Calculated properties

Task: estimate the r2SCAN+rVV10 result for single Li atom on freestanding 1T-HfSe₂ monolayer with one Se vacancy in the top Se layer (remark: this method missed its lab check; may not be converged).
Answer: energy at the top of the pass-through barrier, relative to the atom far from the sheet -0.68 eV, energy change on moving one Li atom from the bulk to the transition state for crossing the sheet 0.94 eV and transition-state energy for passing through the sheet, relative to an adatom on the pristine sheet 2.01 eV

Q: What does rev-vdW-DF2 on r2SCAN+rVV10 geometries give for one Pt atom on free-standing graphene with a four-atom hole (one C and its three neighbours) whose 6 rim atoms each carry one H (remark: the same calculation in r2SCAN+rVV10 missed its lab check; an electronic state is unsure)?
A: The energy at the top of the pass-through barrier, relative to the atom far from the sheet is -2.67 eV and the transition-state energy for passing through the sheet, relative to an adatom on the pristine sheet is -0.81 eV.

Task: estimate the r2SCAN+rVV10 result for single palladium adatom on suspended monolayer MoS₂ (1H polytype) without defects (remark: this method missed its lab check; the top is a crossing of two electronic states).
Answer: energy at the top of the pass-through barrier, relative to the atom far from the sheet 2.97 eV and energy change on moving one Pd atom from the bulk to the transition state for crossing the sheet 7.41 eV

Task: estimate the rev-vdW-DF2 on r2SCAN+rVV10 geometries result for one Mn atom on free-standing monolayer 1T-PtS2 with two S vacancies, one in each face and as close as they can be (remark: the same calculation in r2SCAN+rVV10 missed its lab check; the empty opening is metastable).
Answer: energy at the top of the pass-through barrier, relative to the atom far from the sheet -3.03 eV and transition-state energy for passing through the sheet, relative to an adatom on the pristine sheet -0.32 eV

Q: What does rev-vdW-DF2 on r2SCAN+rVV10 geometries give for an isolated Cd atom on unsupported graphene with a tetravacancy centred on one C site, its three neighbours also missing (remark: the same calculation in r2SCAN+rVV10 missed its lab check; the saddle is unconfirmed)?
A: The energy at the top of the pass-through barrier, relative to the atom far from the sheet is 1.81 eV and the transition-state energy for passing through the sheet, relative to an adatom on the pristine sheet is 1.95 eV.

Q: What does HSE06+rVV10 on r2SCAN+rVV10 geometries give for a single Mo atom on free-standing graphene with a V4 pore formed by removing a C atom together with its three nearest neighbours, 6 rim atoms each capped by one H (remark: the same calculation in r2SCAN+rVV10 missed its lab check; may not be converged)?
A: The energy at the top of the pass-through barrier, relative to the atom far from the sheet is -1.31 eV and the transition-state energy for passing through the sheet, relative to an adatom on the pristine sheet is -1.04 eV.

Task: estimate the r2SCAN+rVV10 result for single Ta atom on S-deficient freestanding monolayer 1T-SnS₂, with a closest pair of S atoms removed from the top and bottom surfaces (remark: this method missed its lab check).
Answer: energy at the top of the pass-through barrier, relative to the atom far from the sheet -6.63 eV, energy change on moving one Ta atom from the bulk to the transition state for crossing the sheet 1.68 eV and transition-state energy for passing through the sheet, relative to an adatom on the pristine sheet 0.43 eV

Task: estimate the rev-vdW-DF2 on r2SCAN+rVV10 geometries result for one Hf atom on a perfect hexagonal SiO₂ bilayer sheet without a substrate (remark: the same calculation in r2SCAN+rVV10 missed its lab check).
Answer: energy at the top of the pass-through barrier, relative to the atom far from the sheet 0.12 eV